formula	symmetry	case	functional	remark	result
monoclinic ZnGaInO4	No. 10	W–vacancy defect pair (W_In–V_In), ordered alloy	HSE	W_In(+3) may not be converged	binding energy for (W_In–V_In)^{2+} formed from W_In^{3+} + V_In^{-} (energy cost of separating the pair) 2.14 eV; binding energy for (W_In–V_In)^{+} formed from W_In^{3+} + V_In^{2-} (energy cost of separating the pair) 3.11 eV; binding energy for (W_In–V_In)^{0} formed from W_In^{3+} + V_In^{3-} (energy cost of separating the pair) 3.73 eV
tetragonal La4Si2O7Se3	No. 141	neutral O monovacancy, 32i, frac. coords. 0.12 0.11 0.04, μ_O at the O-rich limit	r²SCAN	-	formation energy 5.94 eV
Cu2Zn0.25Mn0.75SiS4	No. 31	disordered solid solution	r²SCAN	-	cell volume per atom 18.3 Å3/atom
W2O2(PO4)(P2O7)	P-1	(01-1) surface, ending in O over O (out of 3 O), WOP, O, 2 O (out of 3 O) and O, from the bulk band edges	r²SCAN+U	-	valence band maximum below the vacuum level 8.19 eV
orthorhombic Cr2Se2IBr	No. 25	-	r²SCAN+rVV10	-	E_above_hull 11 meV per atom; E_coh per atom 3.48 eV atom⁻¹; D_calc 5.09 g/cc; DFT+SOC formation energy -0.834 eV atom⁻¹
Sc4In2O9	P-3c1	O vacancy, site 6f at 0.31 0 0.25	r²SCAN with HSE06 band edges	-	zero-phonon transition energy for hole capture by the q = +1 defect 3.07 eV; reorganization energy for hole capture by the q = +1 defect 1.07 eV; average vibrational quantum for hole capture by a center of charge +1 52 meV; lower limit of the Huang-Rhys parameter for hole capture at q = +1 20.5; classical nonradiative hole-trapping barrier (defect charge +1 before capture) 0.93 eV; emission peak energy for radiative hole capture in charge state +1 2.00 eV
orthorhombic MgSO4	No. 63	Cl substitutional on O, 8g (0.23, 0.46, 0.25)	r²SCAN with HSE06 band edges	-	(0/-) thermodynamic transition level above the valence band edge 4.58 eV; (0/-) thermodynamic transition level below the conduction band edge 3.21 eV
rhombohedral Cr2Sr3O8	No. 166	(01-15) slab, top layer O, then 2 O	r²SCAN	-	sphere-integrated magnetic moment of the topmost chromium atoms 0.65 μB
cubic Bi4Au3Y3	No. 220	Bi monovacancy	r²SCAN+rVV10 with HSE06 band edges	-	no. of unpaired electrons for defect charge +1 0.00; no. of unpaired electrons for defect charge 0 1
trigonal ZnCuYAs2	No. 156	(11-20) slab, top layer ZnCuYAs2, then ZnCuYAs2, from the bulk band edges	HSE	-	E_vac − E_CBM 3.53 eV
monoclinic GaZnBaF7	No. 14	Al substitutional on Zn, in the growth environment that most promotes this defect	r²SCAN with HSE06 band edges	-	defect formation energy at mid-gap -1.16 eV
Ba4FeTaO8	Cmmm	(111) surface, ending in O over 2 Ba, from the bulk band edges	r²SCAN+U	-	E_vac − E_CBM 1.40 eV
rhombohedral Sc4N3	No. 166	(01-12) slab, top layer half a layer of Sc, then half a layer of N, half a layer of Sc and N	r²SCAN	-	tensile surface stress τ averaged over in-plane directions -1.4 N/m
BaGa(BO3)F2	P63/m	Cl on O's site	DD-RSH-CAM	-	(+/-) thermodynamic transition level above the valence band edge 7.61 eV; (+/-) thermodynamic transition level below the conduction band edge 2.08 eV
triclinic Bi4Ba8O17	No. 1	-	r²SCAN	-	cell volume per atom 18.3 Å3/atom
tetragonal BiSc4Sb3	No. 139	neutral Bi monovacancy, Bi-rich limit	r²SCAN+rVV10	-	energy of formation with atoms fixed at their unrelaxed positions 2.94 eV; net magnetic moment change Δμ 0.0 μB
BiCuS2	Pnma	S vacancy, site 4c at 0.38 0.25 0.68	HSE	further charges may be stable	(2+/0) thermodynamic transition level above the valence band edge 0.44 eV; (2+/0) thermodynamic transition level below the conduction band edge 0.86 eV
monoclinic WO9S2	No. 14	-	HSE	-	calculated bandgap in the monolayer limit 5.45 eV
orthorhombic VK2O2F3	No. 62	(001) slab, top layer K, then F	r²SCAN	-	tensile surface stress τ averaged over in-plane directions 0.0 N/m
orthorhombic NiSO4	No. 63	(112) slab, top layer O, then O	r²SCAN+U	-	sphere-integrated magnetic moment of the topmost nickel atoms 1.69 μB
orthorhombic MnRb2Te2	No. 72	(130) slab, top layer Rb, then half a layer of Te and RbTe	r²SCAN+rVV10	-	surface formation energy 0.27 J m-2
V7Al45	C2/m	(100) surface, ending in half a plane of V over Al	r²SCAN	-	tensile surface stress τ averaged over in-plane directions 1.4 N/m
triclinic RuSi4P4	No. 1	(101) slab, top layer half a layer of P, then Si, from the bulk band edges	r²SCAN	-	valence band maximum below the vacuum level 5.10 eV
GaN	-	As diffusing interstitially, charge state +3	CCSD(T) embedded in RPA+	this method missed its lab check	(0 0 1) in-plane migration barrier 1.15 eV